DFT results

Formula; Space group; System; Method; Remark; Result
intermetallic CdGaSn2; P4/mmm; cell parameters taken from InGaSn2; GGA-PBEsol; doubtful; "density of states N(E) averaged over approximately EF ± 0.2 eV 0.485 states/eV per atom; average vF 10.57 10⁵ m/s"
cobalt aluminum germanide (Co2AlGe2); P-3m1; +2% equibiaxial strain in (0001); WC; -; density of states N(E) averaged over approximately EF ± 0.2 eV 0.369 states/eV per atom
Hf2Mo; C2/m; -; LDA (VWN); -; "density of states N(E) averaged over approximately EF ± 0.2 eV 1.434 states/eV per atom; average vF 3.194 10⁵ m/s"
intermetallic NbVMo2; P4/mmm; -; r²SCAN; -; "density of states N(E) averaged over approximately EF ± 0.2 eV 0.663 states/eV per atom; average vF 6.817 10⁵ m/s; free-carrier plasma energy averaged over all directions 7.951 eV; Drude ħω_p (ab-plane component) 7.913 eV; c-axis Drude plasma frequency 8.025 eV; ρ × λ (directional average) 6.397 10⁻¹⁶ Ω m²"
marcasite-type NiSb2; -; -; GGA-PBEsol; -; "density of states N(E) averaged over approximately EF ± 0.2 eV 0.423 states/eV per atom; free-carrier plasma energy averaged over all directions 5.171 eV"
SnGe4C; I-4m2; +1.5% equibiaxial strain in (001); v2-sregTM; doubtful: the average over energy may be far from the value at the Fermi level itself, and can even change the other way; density of states N(E) averaged over approximately EF ± 0.2 eV 0.187 states/eV per atom
Ti2GeC; R-3m; -; vdW-DF3-opt2; -; "density of states N(E) averaged over approximately EF ± 0.2 eV 0.525 states/eV per atom; average vF 3.805 10⁵ m/s"
In2Ga2N3As; Pmm2; +1.2% equibiaxial strain in (010); optB86b-vdW; -; density of states N(E) averaged over approximately EF ± 0.2 eV 0.108 states/eV per atom
Ta3Mo5; Im-3m; -; LDA (VWN); -; density of states N(E) averaged over approximately EF ± 0.2 eV 0.510 states/eV per atom
intermetallic Pt2Al; Cmc2_1; cell parameters taken from Ni2Al; r²SCAN; -; density of states N(E) averaged over approximately EF ± 0.2 eV 0.370 states/eV per atom
intermetallic GaAlBi2; R3m; -; PBEsol+D3; -; density of states N(E) averaged over approximately EF ± 0.2 eV 0.050 states/eV per atom
Sc2HfN2; R-3m; -; MS0; -; density of states N(E) averaged over approximately EF ± 0.2 eV 0.456 states/eV per atom
SrIrZn2; R3m; -3% biaxial strain in the (0001) plane; SCAN; -; "density of states N(E) averaged over approximately EF ± 0.2 eV 0.452 states/eV per atom; average vF 4.160 10⁵ m/s"
TaMoCN; R3m; cell parameters taken from TaNbCN; LDA (VWN); -; "density of states N(E) averaged over approximately EF ± 0.2 eV 0.382 states/eV per atom; average vF 5.336 10⁵ m/s"
H-phase Ti2AlN; -; +0.5% equibiaxial strain in (0001); optB86b-vdW; -; "density of states N(E) averaged over approximately EF ± 0.2 eV 0.475 states/eV per atom; energy difference ΔE with respect to the unstrained lattice 0.574 meV atom⁻¹; mean in-plane normal stress in the tension-positive convention 1.622 GPa"
intermetallic Ca2AgY; P4mm; -; mBEEF; -; "density of states N(E) averaged over approximately EF ± 0.2 eV 1.020 states/eV per atom; average vF 2.910 10⁵ m/s"
intermetallic Ag2Al3; I4/mmm; cell parameters taken from Ru2Al3; r2SCAN+SOC; -; density of states N(E) averaged over approximately EF ± 0.2 eV 0.378 states/eV per atom
ScGeS; P4/nmm; -; LDA (VWN); -; density of states N(E) averaged over approximately EF ± 0.2 eV 0.331 states/eV per atom
aluminum carbide (Al2C); P-3m1; cell parameters taken from Al2B; GGA-PBEsol; -; density of states N(E) averaged over approximately EF ± 0.2 eV 0.398 states/eV per atom
intermetallic NbW3; P4/mmm; -; GGA-PBEsol; -; "density of states N(E) averaged over approximately EF ± 0.2 eV 0.384 states/eV per atom; average vF 7.915 10⁵ m/s; isotropic shear modulus μ (Hill approximation) 130.1 GPa; Hill Young's modulus EH 339.3 GPa; energy difference ΔE with respect to the Fm-3m phase 9.55 meV atom⁻¹; Poisson's ratio νH in the Hill approximation 0.304"
niobium copper carbide (Nb2CuC); R-3m; cell parameters taken from Nb2AuC; r²SCAN; -; "density of states N(E) averaged over approximately EF ± 0.2 eV 0.602 states/eV per atom; average vF 3.945 10⁵ m/s"
intermetallic ZrPtPdZn; F-43m; -; DFT-LDA; -; "density of states N(E) averaged over approximately EF ± 0.2 eV 0.579 states/eV per atom; average vF 4.912 10⁵ m/s"
GeSi3; R-3; +1% axial strain along [0001] at fixed cross-section; GFN1-xTB (tight binding); -; "density of states N(E) averaged over approximately EF ± 0.2 eV 0.135 states/eV per atom; energy difference ΔE with respect to the unstrained lattice 0.838 meV atom⁻¹; uniaxial stress (+ tensile, − compressive) 1.337 GPa"
niobium molybdenum silicide (NbMoSi); P-62m; -; HISS; -; density of states N(E) averaged over approximately EF ± 0.2 eV 0.236 states/eV per atom
intermetallic BaIn2Ga2; I4/mmm; -; r²SCAN; -; density of states N(E) averaged over approximately EF ± 0.2 eV 0.214 states/eV per atom
intermetallic ZrIr2In; Fm-3m; -; TM; -; "density of states N(E) averaged over approximately EF ± 0.2 eV 0.964 states/eV per atom; average vF 3.049 10⁵ m/s"
intermetallic TiGaAl; P-6m2; -; MS1; -; "density of states N(E) averaged over approximately EF ± 0.2 eV 0.957 states/eV per atom; average vF 2.577 10⁵ m/s"
NbReSeTe3; P3m1; -; HSE; -; "density of states N(E) averaged over approximately EF ± 0.2 eV 0.377 states/eV per atom; largest single-site spin moment (m_max) 0.834 Bohr magnetons"
intermetallic Al4RhNi; I422; -; AM05; -; density of states N(E) averaged over approximately EF ± 0.2 eV 0.419 states/eV per atom
barium cerium ruthenium oxide (Ba2CeRuO6); Fm-3m; -; GGA-PBEsol; -; "density of states N(E) averaged over approximately EF ± 0.2 eV 0.396 states/eV per atom; spin polarisation near the Fermi level -92.10 %; isotropic shear modulus μ (Hill approximation) 63.36 GPa; Hill Young's modulus EH 167.1 GPa; Poisson's ratio νH in the Hill approximation 0.318; longitudinal wave velocity of the polycrystalline aggregate 5.853 km/s"
intermetallic Ca2Co3Au; R-3m; -2% equibiaxial strain in (10-10); r2SCAN+rVV10; -; "density of states N(E) averaged over approximately EF ± 0.2 eV 0.618 states/eV per atom; spin polarisation near the Fermi level -59.99 %; largest single-site spin moment (m_max) 1.672 Bohr magnetons"
calcium ruthenium tin germanide (CaRu3SnGe); P-6m2; -; GGA-PBEsol; -; "density of states N(E) averaged over approximately EF ± 0.2 eV 1.226 states/eV per atom; spin polarisation near the Fermi level -5.72 %; largest single-site spin moment (m_max) 0.319 Bohr magnetons"